Calculated properties

When an ordered monolayer of the amine C12H27N (R-NH2 → RNH2*, R = dodecyl) on Ir(111) (clean surface) (2-molecule cell, 4.49 molecules/nm²) is calculated with rev-vdW-DF2 (remark: this kind of calculation missed its lab check; such tilts were far too large), the average tail tilt angle from the surface normal is 38 °.
When an ordered monolayer of the phosphonic acid C12H11O3P (R-PO(OH)2 → RPO3H* + ½ H2, R = biphenyl-4-yl) on bare Co(0001) (3.81 molecules per nm², 2 per cell) is calculated with rev-vdW-DF2 (remark: this kind of calculation missed its lab check; such tilts were far too large), the average tail tilt angle from the surface normal is 17 °.
We ran rev-vdW-DF2 on an ordered monolayer of the phosphonic acid C11H26NO3P (R-PO(OH)2 → RPO3H* + H*, R = 11-aminoundecyl, H* on a surface anion) on bare (0001) surface of α-Al2O3 (2-molecule cell, 3.41 molecules/nm²) (remark: this kind of calculation missed its lab check; such tilts were far too large; protons moved, so the layer isn't quite the equation's product; includes a rearrangement of the surface) and found that its average tail tilt angle from the surface normal is 53.5 °.
When an ordered monolayer of the sulfonic acid C4H10O3S (R-SO3H → RSO3* + H*, R = butyl, H* on a surface anion) on pristine (100) face of MgO (2-molecule cell, 4.55 molecules/nm²) is calculated with rev-vdW-DF2 (remark: this kind of calculation missed its lab check; such tilts were far too large), the average tail tilt angle from the surface normal is 38.5 °.
We ran rev-vdW-DF2 on an ordered monolayer of C6H6O (R-OH → RO* + ½ H2, R = phenyl) on Pt(111) (clean surface) (2-molecule cell, 5 molecules/nm²) (remark: this kind of calculation missed its lab check; such tilts were far too large) and found that its average tail tilt angle from the surface normal is 43 °.
We ran rev-vdW-DF2 on an ordered monolayer of the thiol C4H10S (R-SH → RS* + H*, R = butyl, H* on a surface anion) on pristine (110) face of RuO2 (2-molecule cell, 3.4 molecules/nm²) (remark: this kind of calculation missed its lab check; r2SCAN+rVV10's magnetism here may be an artefact; such tilts were far too large; without spin, though the layer may be magnetic) and found that its average tail tilt angle from the surface normal is 52 °.
We ran rev-vdW-DF2 on an ordered monolayer of the phosphonic acid C12H11O3P (R-PO(OH)2 → RPO3H* + H*, R = biphenyl-4-yl, H* on a surface anion) on (-111) face of bare monoclinic ZrO2 (2-molecule cell, 4.51 molecules/nm²) (remark: this kind of calculation missed its lab check; such tilts were far too large; a proton has passed between the heads, so the equation gives their average form) and found that its average tail tilt angle from the surface normal is 23.5 °.
We ran rev-vdW-DF2 on an ordered monolayer of the thiol C8H18S (R-SH → RS* + H*, R = octyl, H* on a surface anion) on rutile GeO2, clean (110) surface (2-molecule cell, 3.74 molecules/nm²) (remark: this kind of calculation missed its lab check; sensitive to the slab's thickness; such tilts were far too large) and found that its average tail tilt angle from the surface normal is 51 °.
We ran rev-vdW-DF2 on an ordered monolayer of the alkyne C6H10 (Si-H* + R-C≡CH → Si-CH=CHR*, R = butyl) on Si(110) with a full monolayer of atomic H in atop positions (2-molecule cell, 3.19 molecules/nm²) (remark: this kind of calculation missed its lab check; such tilts were far too large) and found that its average tail tilt angle from the surface normal is 66 °.
We ran rev-vdW-DF2 on an ordered monolayer of the sulfonic acid C4H10O3S (R-SO3H → RSO3* + H*, R = butyl, H* on a surface anion) on uncovered (0001) surface of the hexagonal phase of La2O3 (2-molecule cell, 4.99 molecules/nm²) (remark: this kind of calculation missed its lab check; such tilts were far too large; includes a rearrangement of the surface) and found that its average tail tilt angle from the surface normal is 20.5 °.
We ran rev-vdW-DF2 on an ordered monolayer of the carboxylic acid C9H18O2 (R-COOH → RCOO* + ½ H2, R = octyl) on pristine (100) face of ZrN (2-molecule cell, 3.82 molecules/nm²) (remark: this kind of calculation missed its lab check; such tilts were far too large) and found that its average tail tilt angle from the surface normal is 47.5 °.